Computed values

| formula | space group | functional | formation energy [eV per atom] |
|---|---|---|---|
| Pt3Ni3GeSi2 | I-4m2 | PBEsol | -0.5 |
| Pb3S2Se | C2/c | WC | -0.5 |